First-principles data

| formula | symmetry | case | method | remark | conduction-band effective mass [m_0] |
|---|---|---|---|---|---|
| W2MoO9 | Cmmm | +0.75% uniaxial strain along [010] | vdW-DF2 | doubtful: the gap is so narrow that the bands may be inverted | 0.23 |